DFT results

a Si vacancy with added 2 H near the interface of nitrided SiO2 on 4H-SiC(11-20), 2.2 Å into the 4H-SiC from interface 1
functional: r2SCAN
remark: one site in one model; one charge is only metastable; the passivant doesn't stay bonded at the defect; the defect moves or rebonds away from this site; includes a wider rearrangement of the stack; its rebonding leaves an atom further out short of a bond; its depth differs with its charge; the same calculation in HSE06 missed its lab check
(+4/+2) charge transition level above the VBM of 4H-SiC: -0.65 eV
(+3/+2) charge transition level above the VBM of 4H-SiC: -1.48 eV